Compound  System  Theory  Remark  Result
Ge-substituted Pca2₁ ZrO2, 6.25% of cation sites  (001) film at 0% biaxial strain, one quasi-random Zr30Ge2O64 cell, single domain, axis 1 the long one and 3 along the polarization as counted from fluorite  DFT-PBEsol  not checked against measurements  33 component of the piezoelectric stress tensor e -1.76 C/m2; 31 component of the piezoelectric stress tensor e -2.17 C/m2; 32 component of the piezoelectric stress tensor e -2.07 C/m2; 15 component of the piezoelectric stress tensor e -0.36 C/m2; 24 component of the piezoelectric stress tensor e 0.94 C/m2
InGaZnO4 in a low-density amorphous state at 4.75 g/cm³  In atom (with a share of the trapped electrons; neighbours O at 2.21, 2.31 and 2.37 Å; nearest metal In at 3.52 Å; 2.91 Å from the defect) at interstitial H (charge -1; as a hydroxyl; nearest metals Ga at 2.4 Å, Zn at 2.7 Å, In at 2.7 Å, In at 2.9 Å and Ga at 2.9 Å)  LAK ΔSCF on r²SCAN geometries  not checked against measurements; a learned potential made the glass; it may ionize in a larger cell; metals trap two of the electrons, and in HSE06 such forms are almost never as stable as charge +1; without the cell's charged background, about 0.2 eV higher per unit of positive charge  EB(In 3d) − ⟨EB(In 3d, defect-free film)⟩ -1.05 eV
SiH2CH3 adsorbed on Cu(111)  -  RPBE//rev-vdW-DF2  the same calculation in rev-vdW-DF2 missed its lab check  energy of formation from CH4(g), SiH4(g) and H2(g) 0.40 eV
4H-carborundum  substitutional sodium on the silicon site (Na_Si), 4H polytype, quasi-cubic (k) Si site, charge -3  DFT-r2SCAN  -  Na self-force constant along the softest principal axis 9.4 eV/Å²; Na self-force constant in the principal direction of intermediate stiffness 10.6 eV/Å²; on-site force constant of Na along the stiffest direction 10.6 eV/Å²
product complex of the gas-phase ligand exchange SiH3N(CH3)2 + Al(C2H5)3 → SiH2(CH2CH3)(N(CH3)2) + AlH(C2H5)2  singlet  ωB97X-D3(BJ)  -  silicon–hydrogen distance for the bond that the reaction cleaves 4.34 Å; Si-H MBO (bond broken on reaction) 0.00; aluminum–carbon distance for the bond that the reaction cleaves 3.64 Å; Al-C MBO (bond broken on reaction) 0.00; Si–C distance (bond formed in the reaction) 1.86 Å; silicon-carbon bond order from Mayer analysis for the bond that the reaction forms 1.10
aqueous reaction CH3C(O)OOH + H14Si9 (SMILES [SiH2]1[SiH]2[SiH2][SiH]3[SiH2][SiH]1[SiH2][SiH]3[SiH2]2) → CH3COOH + H14OSi9 (SMILES O1[SiH]2[SiH2][SiH]3[SiH2][SiH]1[SiH2][SiH]([SiH2]2)[SiH2]3)  undissociated molecules at 1 mol/L in pure water, no explicit solvent  DLPNO-CCSD(T)/CBS//B3LYP-D4 plus ωB97M-V/SMD solvation  checked against only a few measurements  ΔrG(25 °C) -475.7 kJ mol⁻¹
gaseous SbI3  name: antimony triiodide  ωB97M-V without VV10//ωB97X-D3(BJ)  not checked against measurements  static isotropic electronic polarizability α_iso 22.6 Å^3
Cl⁺ fragment ion production via e⁻ + CH2ClI → CH2I + Cl⁺ + 2e⁻ in the gas phase  -  r²SCAN-D4//ωB97X-D3(BJ)  -  thermochemical threshold at 0 K 16.23 eV